Calculated properties

- VMnGa (I4mm), -0.75% uniaxial strain along [001]: PET-OMat-S (machine-learned potential) softest optical mode frequency at q = 0 (negative if unstable) 182.8 1/cm
- Z phase (NbCrN), +4.5% shear deformation between [100] and [001]: HSE06 hybrid DFT calculated bandgap energy 0.00 eV
- Li2Ag2TiS4 (I-42m): GGA-PBEsol cell volume per atom 20.2 A^3/atom
- cubic Cs2 H6 Si1 (No. 225): B3LYP calculated E_g^dir 4.400 eV
- cubic Ag1 Ca1 Mg1 Y1 (No. 216): GGA-PBEsol elastic constant C44 29.12 GPa, Poisson's ratio from the Hill-averaged bulk and shear moduli 0.301, longitudinal wave velocity of the polycrystalline aggregate 4.104 km s⁻¹, speed of sound (shear waves, polycrystal) 2.191 km s⁻¹, Debye temperature from elastic wave velocities 248.3 K
- rhombohedral ordered AlAs0.8Sb0.2 (No. 160), lattice fixed to that of Ga5As4Sb: evGW0@PBEsol calculated bandgap energy 1.29 eV
- trigonal Pb2 S3 Se3 Ti1 (No. 156): DFT-LDA elastic constant C33 36.65 GPa, elastic constant C44 4.12 GPa, Poisson's ratio from the Hill-averaged bulk and shear moduli 0.352
- monoclinic ordered Mg0.5Zn0.5O (No. 12): GGA-PBEsol softest optical mode frequency at q = 0 (negative if unstable) 135.5 1/cm, κ_l,avg (300 K) 8.708 W/(m·K), κ_l,avg (300 K, no isotope scattering) 8.835 W/(m·K)
- YCuMo2O8 (P-1): SOGGA hole conductivity effective mass (directional harmonic mean) 1.996 m0
- orthorhombic ordered W1.5Mo0.5Co (No. 42): PET-OMat-S (machine-learned potential) heat of formation 0.01 eV per atom
- tetragonal Fe1 La3 Sb1 (No. 99): N12 DOS near E_F (about ±0.2 eV) 0.848 states/eV per atom
- tetragonal Ga1 Na1 S2 (No. 122), lattice fixed to that of AgGaS2: HSE06 hybrid DFT calculated E_g^dir 4.351 eV
- triclinic Ag1 In1 Mn1 Se3 (No. 1): DFT-LDA largest atomic spin magnetic moment 3.907 Bohr magnetons
- rhombohedral Ni1 Pt1 (No. 166), +2.25% equibiaxial strain in (10-10): r2SCAN meta-GGA ε_zz (z normal to the (10-10) plane) -1.693 %
- LaSi2TaO8 (I-4): r2SCAN meta-GGA hole conductivity effective mass (directional harmonic mean) 1.210 m0
- monoclinic Ag1 Cu1 In2 (No. 6): HSE06 hybrid DFT (remark: without LO-TO splitting) top zone-centre optical mode 153 1/cm